Computed values

With Boltzmann equation in r2SCAN, we obtain for CoNiS₄ [P2₁/c] (temperature: 300) an average phonon broadening relative to mode frequency at room temperature from the BTE with the r2SCAN functional of 0.78 % and a relative coherence contribution to the lattice thermal conductivity at room temperature (BTE, r2SCAN) of 2.15 %.